Simulation summary

Formula & Symmetry & Functional & Bulk modulus [GPa] \\
\hline
monoclinic PdAg4Sn & C2/m & MACE-MPA-0 (machine-learned potential) & 81 \\
tetragonal YRh4P3 & P4/mmm & GGA-PBEsol & 204 \\
HfNbP & P-62m & GGA-PBEsol & 192 \\
orthorhombic Au5Al3 & Cmmm & HSE & 138 \\
tetragonal GaB4P4Sb & I-4 & PET-OMAD-S (machine-learned potential) & 131 \\
monoclinic Mg4SbPN6 & Cm & PET-OMAD-S (machine-learned potential) & 134 \\
tetragonal AcSBr & P4/nmm & vdW-DF2 & 44 \\
orthorhombic Hg3STe2 & Imm2 & rev-vdW-DF2 & 40 \\
TiOsIrAl & F-43m & PET-OMAD-S (machine-learned potential) & 233 \\
CuGaSnTe4 & I-4 & GGA-PBEsol & 31 \\
tetragonal CaPtZnAl2 & I4mm & SevenNet-l3i5 (machine-learned potential) & 77 \\
RhPSe & P213 & r²SCAN & 159 \\
hexagonal TaRhCo & P6_3/mmc & r²SCAN & 269 \\
tetragonal Pb2GeS2Se & I4/mmm & GGA-PBEsol & 58 \\
In5GaSb6 & C222 & GGA-PBEsol & 44 \\
hexagonal ZrNiZnAl & P-6m2 & SevenNet-0 (machine-learned potential) & 138 \\
cubic RuSn & Pm-3m & GGA-PBEsol & 193 \\
monoclinic CdMg2Zn2S2Te3 & Cm & PET-OMAD-S+D3(BJ) (machine-learned potential) & 52 \\
tetragonal BaAuZn2Ga & I4mm & MACE-MPA-0 (machine-learned potential) & 45 \\
tetragonal YAu3Ge & P4mm & PET-MAD-S 1.6 (machine-learned potential) & 108 \\
monoclinic Sr2LuBiO6 & C2/m & SevenNet-0 (machine-learned potential) & 116 \\
tetragonal Na2HgSiSe4 & I-42m & HISS & 30 \\
rhombohedral AgGePSe & R3m & PET-OMat-S (machine-learned potential) & 54 \\
In3GaS3Se3 & R3 & r²SCAN & 75 \\
monoclinic Au2AgIn & C2/m & GGA-PBEsol & 128 \\
orthorhombic Ta4WMoRu2 & Amm2 & GGA-PBEsol & 268 \\
tetragonal TaZn6Al & P4/mmm & MACE-MPA-0 (machine-learned potential) & 99 \\
monoclinic Mg4Hg2Se2TeS3 & C2 & SevenNet-0 (machine-learned potential) & 44 \\
Zn3Al & Cmmm & GGA-PBEsol & 86 \\
tetragonal ZrV5Sn2 & P-4m2 & PET-OMat-S (machine-learned potential) & 123 \\
Ge4I3Br5 & Cm & rVV10 & 19 \\
orthorhombic PbSiGe2 & Pmm2 & PET-OMat-S (machine-learned potential) & 48 \\